Computed values

r2SCAN predicts that an O atom (bonded to 1 In, 1 Ga and 1 Zn; 3.64 Å from the defect) at an O vacancy (charge +2; the missing O was bonded to 2 In, 1 Ga and 1 Zn; nearest metals In at 2.4 Å, In at 2.5 Å, Zn at 2.5 Å, Ga at 2.9 Å and Ga at 3.4 Å) in amorphous InGaZnO4 (cooled at 3 K/ps) (remark: such values missed their lab check; a learned potential made the glass) has a ¹⁷O quadrupole coupling C_Q (eQV_zz/h) of 4.48 MHz and an electric field gradient asymmetry parameter of 0.48.